Q: What does r2SCAN+rVV10 give for Nb2SnInS4 [P-3m1]?
A: The formation energy is -0.99 eV per atom.

Task: estimate the r2SCAN+U result for Mn2CrSbO6 [P21].
Answer: magnetic moment 0.00 μB per atom

Task: estimate the r²SCAN result for Sc6K2Se9 [P-31m].
Answer: density 4.08 g/cm³, energy above competing phases 17 meV/atom, cohesive energy 4.76 eV/atom and states at Fermi level 0.32 per eV per atom

Q: What does r2SCAN+rVV10 give for Si6Se [Cmcm]?
A: The shear modulus is 40 GPa and the Young's modulus is 98 GPa.

Task: estimate the rev-vdW-DF2 result for the (001) surface plane of MoTiSe [P4/nmm].
Answer: work function 4.16 eV

Q: What does r²SCAN give for the (111) surface plane of L21 InMnNi2?
A: The surface energy is 1.74 J/m².

Q: What does r²SCAN give for Y2La2O5Se [P-3m1]?
A: The magnetic moment is 0.00 μB per atom.

Q: What does the study of doping limits (r2SCAN+rVV10, against HSE06's band edges) give for Li2GeSe3 [Cc]?
A: The n-type doping limit below the conduction-band bottom is 0.41 eV.